[EV93] Ni₃AuCu₂ [P6/mmm]: mean density of states in a window of roughly ±0.2 eV centred on EF = 0.969 states/eV per atom, spin polarization near EF = -56.91 %, largest local spin magnetic moment μ_spin = 0.392 μ_B
[DFT (r2SCAN)] W₂Mn₃Co [R3̄m]: mean density of states in a window of roughly ±0.2 eV centred on EF = 0.977 states/eV per atom
[DFT (LDA)] UFeSn [P6̄2m] (remark: doubtful): mean density of states in a window of roughly ±0.2 eV centred on EF = 1.605 states/eV per atom, spin polarization near EF = 76.30 %, largest local spin magnetic moment μ_spin = 1.431 μ_B
[WC] D022 VPt₃: mean density of states in a window of roughly ±0.2 eV centred on EF = 0.938 states/eV per atom, mean Fermi velocity ⟨vF⟩ = 3.095 10⁵ m/s, spin polarization near EF = 29.82 %, largest local spin magnetic moment μ_spin = 0.603 μ_B; vs lab value: VPt3 (phase not stated): ordered moment 1 μB (for V, 1.7 K, atomically ordered)
[DFT (PBEsol)] NiZn₂In [P6₃/mmc], on the lattice of NiZn2Al: mean density of states in a window of roughly ±0.2 eV centred on EF = 0.242 states/eV per atom
[AM05] Ag5Au3 [P2/m]: mean density of states in a window of roughly ±0.2 eV centred on EF = 0.261 states/eV per atom
[rVV10] NbCoSe₂ [P4̄m2]: mean density of states in a window of roughly ±0.2 eV centred on EF = 0.746 states/eV per atom, mean Fermi velocity ⟨vF⟩ = 1.690 10⁵ m/s, spin polarization near EF = -1.08 %, largest local spin magnetic moment μ_spin = 0.656 μ_B, uniaxial magnetocrystalline anisotropy constant Ku (positive for easy axis) = -0.331 MJ/m³, orbital magnetic moment of the most magnetic element = 0.025 μ_B
[DFT (LDA)] Mo₄AuGeC₂ [P6̄m2], -2.4% uniaxial strain along [11-20], other dimensions held: mean density of states in a window of roughly ±0.2 eV centred on EF = 0.562 states/eV per atom